DFT results

| Formula | Space group | Case | measured | Method | Remark | Bulk modulus [GPa] |
|---|---|---|---|---|---|---|
| trigonal MgCd3Zn2Se6 | P3m1, no. 156 | - | - | r²SCAN | - | 55 |
| tetragonal Mg2SiO4 | I4/mmm, no. 139 | - | Mg2SiO4 (Pnma): bulk modulus = 128.6 GPa (300 K, adiabatic) | PBEsol | - | 195 |
| orthorhombic In6P4SbAs | C222, no. 21 | - | - | PET-OMAD-S (machine-learned potential) | - | 57 |
| monoclinic PdIn | C2/m, no. 12 | - | - | PBEsol | - | 125 |
| In4P3Bi | I-42m | - | - | r²SCAN | - | 58 |
| ScZr5 | Cm | - | - | SevenNet-0 (machine-learned potential) | - | 81 |
| monoclinic Rh3Ni7 | C2/m, no. 12 | - | - | MACE-MPA-0 (machine-learned potential) | - | 213 |
| orthorhombic Gd3Pb7 | Cmmm, no. 65 | fixed Gd3Sn7 cell | - | PBEsol | - | 84 |
| Fe2ZrSn2 | I4/mmm | - | - | PET-OMat-S (machine-learned potential) | - | 106 |
| Sn2BO3Br | P321 | on the lattice of Pb2BO3Br | - | PBEsol | - | 27 |
| cubic CrZn12 | Im-3, no. 204 | - | - | SevenNet-l3i5 (machine-learned potential) | not the ground state | 66 |
| LaPt2Ni | P4/mmm | - | - | BEEF-vdW | - | 117 |
| rhombohedral Zr3Te2Se | R32, no. 155 | - | - | PBEsol | - | 111 |
| orthorhombic Nb7W5 | Cmmm, no. 65 | - | - | PET-OMat-S (machine-learned potential) | - | 215 |
| CrRu3 | Pm-3m | - | - | MACE-MPA-0 (machine-learned potential) | - | 266 |
| hexagonal Re2GaC | P6_3/mmc, no. 194 | - | - | PET-OMAD-S (machine-learned potential) | - | 269 |
| cubic MnTiF6 | Fm-3m, no. 225 | - | - | PBEsol | - | 82 |
| tetragonal MgScAl6 | P4/mmm, no. 123 | - | - | r²SCAN | - | 85 |
| tetragonal TaZnAl2 | I4/mmm, no. 139 | - | - | PBEsol | - | 140 |
| orthorhombic V2FeIr3 | Cmmm, no. 65 | - | - | PET-OMat-S (machine-learned potential) | - | 224 |
| hexagonal Sc3Co2Ag3 | P-62m, no. 189 | - | - | r²SCAN | - | 103 |
| trigonal MgYRh2Sn2 | P-3m1, no. 164 | - | - | r²SCAN | - | 98 |
| Sc4HfTaCo6 | I4/mmm | - | - | r²SCAN | - | 126 |
| tetragonal Pt5Ni4Cu | P4/mmm, no. 123 | - | - | PET-OMat-S (machine-learned potential) | - | 206 |